Calculations on MgLuCu₂ (Amm2) with r²SCAN yield a volume of 18.3 Å³/atom.

Calculations on BeCu3Te4 (P-43m) with GGA-PBEsol yield a lowest optical phonon at the zone centre (negative if imaginary) of 63.27 cm⁻¹.